First-principles data

DFT-HSE06 predicts that Li2ZnBr4 (I-4) has a theoretical density of 3.380 g cm⁻³, an average nearest-neighbor distance of 2.466 Å, a length of lattice vector a of 5.768 Å, a c-axis lattice parameter of 11.78 Å and a Li–neighbour distance averaged over the 4 closest atoms of 2.544 Å.
DFT-PBEsol gives AgZrTa (Cmme) a theoretical density of 11.28 g cm⁻³, an average nearest-neighbor distance of 2.839 Å, a length of lattice vector a of 3.571 Å, a lattice parameter b of 4.612 Å, a c-axis lattice parameter of 13.59 Å and a mean bond length between the Ag site and its 14 nearest neighbours of 3.074 Å.